First-principles data

We ran r2SCAN molecular dynamics on the recoil ejection of MoS from the surface of S/Mo(110) at a coverage of 4.8 atoms/nm² (MoS with its shared ligands kicked outward normal to the surface, its Mo bonded to 10 surface Mo and 1 surface S atoms, its S atoms making 2 bonds to surface Mo, Mo 1.74 Å under the uppermost atom, 0.84 nm², 0 K, one run at 11.47 eV recoil) and found that its normal kinetic energy of MoS at 131.94 fs is 1.66 eV, its normal kinetic energy of MoS at 166.96 fs is 1.09 eV and its normal kinetic energy of MoS at 208.21 fs is 0.82 eV.